Calculated properties

gaseous Fe(dmbd)(CO)3⁻, doublet, rearranged, anion of: tricarbonyl(2,3-dimethylbutadiene)iron by ωB97X-D3(BJ) -> Fe Hirshfeld charge -0.06 e, Hirshfeld spin population ρ<sub>spin</sub>(Fe) 0.99